Calculated properties

With DFT-r2SCAN, we obtain for AlLiSb₂Sr(011̄1) surface (P3m1) (remark: may be polar) a surface energy σ of 0.42 J/m^2.
With DFT-r2SCAN, we obtain for FeRuP8 (C2) a formation energy of -0.42 eV atom⁻¹.
Calculations on Sr6V5C5F12 (P-4m2) with DFT-r2SCAN yield a volume of 14.0 A^3/atom.
With Boltzmann equation in the hybrid HSE06, we obtain for Ca₃Nb₄O₁₂Ta₂ (Pmm2) a wave-like tunneling fraction of κL at room temperature from the Boltzmann transport equation with HSE06 of 1.36 %, a lattice thermal conductivity anisotropy κ_max/κ_min at room temperature (HSE06) of 3.4, a HSE06 lattice thermal conductivity along the least conductive direction at room temperature of 8.64 W m-1 K-1, a mean fractional phonon linewidth ⟨Γ/ω⟩ at room temperature from HSE06 of 0.5 % and an orientationally averaged κph at room temperature from the BTE with HSE06 force constants of 21.61 W m-1 K-1.